- Al2Te3Se2 (Cm, monoclinic): r2SCANh (remark: doubtful: it includes the strain energy of another functional's geometry) mixing enthalpy with respect to I4/m Al2Se5 and I4/m Al2Te5 76.04 meV per atom